Q: What does DFT (r2SCAN) give for SrPbTi2O6 (P4/mmm) (+1% biaxial strain in the (001) plane, other dimensions held)?
A: The mean distance to the nearest neighbour is 2.134 Å, the shortest distance from Pb to its first shell of neighbours is 2.804 Å and the longest distance from Pb to its first shell of neighbours is 2.816 Å.

Task: estimate the DFT (PBEsol) result for Cd2YCP (P4mm, tetragonal).
Answer: energy of formation 0.01 eV/atom

Task: estimate the DFT (PBE) result for WTa3N4 (P-3m1) (on the lattice of WMo3N4).
Answer: density of states within about 0.2 eV of the Fermi level 0.223 states/eV per atom

Q: What does optB88-vdW give for In8Te3Se3S2 (P3m1) (-2.4% uniaxial strain along [1-100])?
A: The energy relative to the unstrained cell is 2.786 meV/atom and the uniaxial stress, positive in tension is -1.141 GPa.